DFT results

gas-phase dissociative ionization e⁻ + GeMe3(OH) → GeMe2(OH) + CH3⁺ + 2 e⁻
functional: B2GP-PLYP-D3(BJ)//ωB97X-D3(BJ)
remark: not checked against measurements
thermochemical threshold energy at 0 K: 13.14 eV

clean Si(100)-p(2×2) with buckled dimers, Si atom (bonded to 2 F, and to 2 Si of the surface) of intact adsorbed SiF2, adsorption density 0.85 nm⁻²
functional: HSE06 ΔSCF on r2SCAN+rVV10 geometries
remark: its lab check passed, but had no case like this
core-level Si 2p3/2 binding energy (from the vacuum level of the adsorbate-free surface, calibrated to one measured line): 106.64 eV
core-level Si 2p3/2 binding-energy shift (relative to the substrate's own line): 2.34 eV

OH/Mo(111), in-plane cell area 1.2 nm²
functional: optB88-vdW//rev-vdW-DF2
remark: the surface itself rearranges; at best metastable in rev-vdW-DF2
mean formation energy per adsorbate (14.1 per nm², against H2O(g) and H2(g)): -1.12 eV

InGaZnO4 with an amorphous structure, In atom (bonded to 5 O; 3.48 Å from the defect) at an O vacancy (charge +2; the missing O was bonded to 1 In, 2 Ga and 1 Zn; nearest metals Ga at 2.2 Å, Ga at 2.2 Å, In at 2.3 Å, Zn at 2.7 Å and In at 3.3 Å)
functional: r2SCAN
remark: such values missed their lab check, which had only other elements; a learned potential made the glass
quadrupole coupling C_Q of ¹¹⁵In: -262 MHz
field-gradient asymmetry η: 0.38

methylated amorphous SiO2 (a model of SiOCH), with 2.8 Si-CH3 and 1.4 OH per nm², MoCl5 adsorbed, 1.45 nm² cell
functional: r2SCAN+rVV10
remark: not checked against measurements; one patch of a glass that a learned potential made; the slab may have a lower form
molecular adsorption energy (negative if bound): -0.80 eV

the gas-phase reaction Mo(CH2CHCH2)4 → Mo(CH2CHCH2)2 + CH2CHCH2CH2CHCH2
functional: optB88-vdW//PBE0-D3(BJ)
remark: not checked against measurements; a ground state's spin is unsure
reaction enthalpy at 298 K: 236.8 kJ/mol

gas-phase reaction Li(dmae) → Li + dmae, dmae: 2-dimethylaminoethoxo
functional: PBE0-D3(BJ)
Li-O distance to the leaving ligand in the reactant: 1.696 Å
Li-N distance to the leaving ligand in the reactant: 2.034 Å
total Wiberg-Mayer bond order to the leaving ligand: 0.29
Bader charge on the leaving ligand in the reactant: -0.90 e
electronic dissociation energy to unrelaxed fragments: 423 kJ/mol

aqueous cleavage of the Si-O bond of Si(C3H7)(OH)2-OSiH3 (a cluster model of a low-k film or a silane's monolayer) by HF2⁻, plus 3 explicit H2O, etchant conc. 1 M, proceeding associatively
functional: ωB97M-V/SMD//B3LYP-D4
remark: this method missed its lab check; the change with temperature is unreliable; a lower path may exist
Gibbs energy barrier at 80 °C (largest rise from the reactants or any minimum reached first): 74.1 kJ/mol
log10 of the Eyring rate per bond in s⁻¹ (80 °C, 1 mol/L of etchant): 1.9

cubic BAs, Ru_B center
functional: HSE06
remark: less sure for a partly filled d or f shell
transition level above valence band (+1/0): 0.92 eV
transition level below conduction band (+1/0): 0.91 eV
transition level above valence band (0/-1): 1.47 eV
transition level below conduction band (0/-1): 0.36 eV

Hf0.5Zr0.5O2, tetragonal, S.G. P42/nmc, cation sites 12.5% In and 12.5% Ta, cell and ions relaxed to zero stress, single Hf12Zr12In4Ta4O64 SQS cell
functional: r2SCAN+rVV10
mean Bader charge of In: 2.02 e
mean Bader charge of Hf: 2.74 e
mean Bader charge of Zr: 2.69 e
mean Bader charge of Ta: 3.02 e
mean Bader charge of O: -1.33 e

GaAs, B_Ga–V_Ga complex, Cs geometry, charge q = -3
functional: RPBE at r2SCAN's lattice
mean distance from B to 4 As neighbours (for the defect's B, 64-site cell, one k-point): 2.163 Å

amorphous InGaO_x (In/Ga = 1/5), O atom (bonded to 3 In at 2.06 to 2.09 Å), pristine, quenched model 1
functional: r2SCAN
remark: such values missed their lab check; a learned potential made the glass
quadrupole coupling C_Q of ¹⁷O: 5.73 MHz
field-gradient asymmetry η: 0.42

HfO2(-111) (monoclinic, hydroxylated, 2.3 terminal OH + 2.3 bridging OH + 2.3 H2O per nm²), O atom (in C2H3O2; bonded to C; accepting 3 H bonds from O) of reacted acetic acid (split into C2H3O2 (on Hf) and H (on O)), adsorption density 0.76 nm⁻²
functional: PBEsol ΔSCF on r2SCAN+rVV10 geometries
remark: its lab check passed, but had no case like this; other products may be lower
core-level O 1s binding energy (from the vacuum level of the adsorbate-free surface, calibrated to one measured line): 536.76 eV
core-level O 1s binding-energy shift (relative to the substrate's own line): 1.87 eV

an isolated pair of neutral Sc and Kr atoms, lowest electronic state found
functional: scalar-relativistic r2SCAN
energy of the next electron configuration found above the lowest (3.25 Å apart): 0.08 eV
energy of the next electron configuration found above the lowest (3.5 Å apart): 0.06 eV

free-standing (010) slab of nonpolar orthorhombic (Pbcn) ZrO2 with 2 cation layers, indexed with a = 5.0 Å, b = 5.6 Å, c = 5.2 Å, no adsorbates
functional: r2SCAN+rVV10
remark: not checked against measurements; the Pbcn crystal isn't quite a minimum; the film left that phase as it relaxed, and what it became depends on the search; the k-mesh can miss a band edge
ionisation energy (mean of both faces): 7.58 eV
electron affinity (mean of both faces): 3.32 eV
calculated band gap (counting any surface states): 4.2 eV

hexagonal TaSi2 (P6_222, No. 180), vacancy-assisted titanium migration, on the Ta sublattice, in a pair with one Ta vacancy
functional: optB86b-vdW on r2SCAN geometries
remark: not checked against measurements; an upper bound; activation energies built on it missed their lab check
migration barrier (along [001]): 5.38 eV
upper bound on the migration barrier (in all three dimensions): 5.42 eV
top of the highest hop in which the guest moves (above the lowest guest-vacancy pair): 4.41 eV

formation of CH3* and N* from CH3N* on the Mo/N-terminated β-Mo2N(001) slab
functional: optB88-vdW//rev-vdW-DF2
remark: the same calculation in rev-vdW-DF2 missed its lab check
activation barrier from the adsorbed reactant: 1.06 eV

La,Ge-codoped polar orthorhombic (Pca2_1) Hf0.5Zr0.5O2 with La on 12.5% and Ge on 6.25% of the cation sites and compensating vacancies on 3.12% of the O sites, σ = 0, Hf13Zr13La4Ge2O62 SQS (one configuration), monodomain, direction 1 = longest axis, direction 3 = +P defined from the fluorite structure
functional: r2SCAN
remark: not checked against measurements
piezoelectric constant e33: -0.49 C/m²
piezoelectric constant e31: -0.52 C/m²
piezoelectric constant e32: -0.46 C/m²
piezoelectric constant e15: 0.29 C/m²
piezoelectric constant e24: 1.09 C/m²

zircon (ZrSiO4), Sb_Zr center
functional: HSE06
remark: the host's gap may be too narrow; this method missed its lab check
transition level above valence band (+1/-1): 3.07 eV
transition level below conduction band (+1/-1): 3.38 eV

free pair of neutral phosphorus and rubidium atoms, head-on approach along the lowest potential curve found, at the stated c.m. energy
functional: scalar-relativistic LDA
remark: not checked against measurements
distance of closest approach (at 1000 eV): 0.519 Å
distance of closest approach (at 3000 eV): 0.3422 Å

a single Cu adatom at an A step (with a square microfacet), with Ti in every second site of its edge, of Cu(111)
functional: transition-state theory on r2SCAN+rVV10 with PBEsol's prefactor
remark: this method missed its lab check on barriers; the added element's arrangement is assumed
rate per path of hopping along the step's foot (25 °C): 150000 s⁻¹
rate per path of hopping along the step's foot (100 °C): 4.7e+06 s⁻¹
rate per path of hopping along the step's foot (250 °C): 2.3e+08 s⁻¹
rate per path of hopping along the step's foot (400 °C): 2e+09 s⁻¹

Si_Ga at the 180° domain wall parallel to (10-10) in hexagonal wurtzite GaN, IDB* (zigzag) domain wall, total defect charge q = +1, one per 99 Å² of wall area, no bowing or kinks during wall motion
functional: LDA on r2SCAN+rVV10 geometries
remark: not checked against measurements; uncorrected for its images' field, which can attract the wall
barrier for the wall to step through the defect (easier direction): 3.722 eV
barrier for the wall to step through the defect (harder direction): 3.886 eV
highest overall climb for the wall to pass the defect (easier direction): 3.722 eV
highest overall climb for the wall to pass the defect (harder direction): 3.886 eV

the gas-phase ion-pair formation e⁻ + BCl2(OtBu) → BCl2⁻ + OtBu⁺ (rearranged) + e⁻
functional: ωB97M-V//ωB97X-D3(BJ)
remark: not checked against measurements
thermochemical threshold energy at 0 K: 10.29 eV

the gas-phase protolysis NbF5 + HN(CH3)2 → Nb(N(CH3)2)F4 + HF
functional: ωB97X-D3(BJ)
reaction entropy at 298 K and 1 bar: -7.7 J/(mol K)
zero-point contribution to the reaction enthalpy: -9.3 kJ/mol

AlN (P63mc), ordered alloy with Ga on 1 of 2 Al sites, wurtzite structure, neutral AlGaN2 cell of symmetry P3m1, Ga fills whole (0001) planes, in tension along [0001], other stresses relaxed
functional: RPBE
remark: not checked against measurements; earlier instabilities weren't tested
ideal tensile strength (first peak of the true stress): 30.4 GPa
engineering tensile strain at the peak stress: 13.5 %
change in the ideal tensile strength from the pure host's: -14.5 %

an extra Rh atom in amorphous Si3N4, charge -1, Fermi level at mid-gap, mean over cells' lowest sites
functional: HSE06 on r2SCAN geometries
remark: not checked against measurements; a learned potential made the glass; the guest binds to a flaw of the glass in some cells
solution energy (against a free Rh atom): -3.23 eV

CdI2-type PdTe2, after r2SCAN structural relaxation
functional: r2SCAN with spin–orbit coupling
remark: without dispersion, so weakly bound layers or chains may lie too far apart
ballistic conductance per area (across the (0001) plane): 0.489 ×10¹⁵ S/m²
ballistic conductance per area (across the (10-10) plane): 0.524 ×10¹⁵ S/m²
ballistic conductance per area (across the (11-20) plane): 0.530 ×10¹⁵ S/m²
ballistic conductance per area (across the (10-11) plane): 0.511 ×10¹⁵ S/m²

amorphous phase of In-Ga-Zn-O with 1:3:2 cation stoichiometry, Ga atom (bonded to 4 O; 2.94 Å from the defect) at interstitial H (charge -1; as H on metal; nearest metals Zn at 1.6 Å, Ga at 1.8 Å, Zn at 2.8 Å, Zn at 2.9 Å and Ga at 2.9 Å)
functional: r2SCAN
remark: such values missed their lab check; a learned potential made the glass; usually not the lowest form at this charge
quadrupole coupling C_Q of ⁷¹Ga: 15.1 MHz
field-gradient asymmetry η: 0.29

amorphous phase of In-Ga-Zn-O with 4:1:1 cation stoichiometry, O atom (neighbours In at 2.12 Å (which has 5 O), In at 2.15 Å (5 O), In at 2.17 Å (5 O), In at 2.20 Å (5 O)), melt-quench model no. 1, without defects, 1 eV smearing, energy calibration from the experimental ZnO peak position
functional: r2SCAN with half a core hole
remark: not checked against measurements; a learned potential made the glass
peak cross-section of the O K-edge absorption (1st of 2 peaks): 1.13 Mb
peak cross-section of the O K-edge absorption (2nd of 2 peaks): 1.08 Mb

dissociative attachment process e + ClF2 → F + ClF⁻ in the gas phase
functional: B2GP-PLYP-D3(BJ)//ωB97X-D3(BJ)
remark: not checked against measurements
thermochemical threshold energy at 0 K: -1.72 eV

electron ionization of gaseous SiF2(OH)2 with neutral loss of SiF2(OH) to leave OH⁺ and 2 free electrons
functional: ωB97M-V//ωB97X-D3(BJ)
remark: not checked against measurements
thermochemical threshold energy at 0 K: 18.92 eV

the first transition state in the aqueous oxidation of the Si-H bond of Si-H on the dimer of a nine-atom cage cut from Si(100) and capped with H (a cluster model of silicon) by HO2⁻, 3 further explicit waters, etchant at 1 mol/L, multistep oxidation; at this point: Si-O forms
functional: B3LYP-D4/C-PCM
Si-H distance (bond to the leaving group): 1.485 Å
magnitude of the imaginary frequency: 86 cm-1
Si-O distance (forming bond): 2.327 Å
angle between the forming bond and the bond to the leaving group: 79 degrees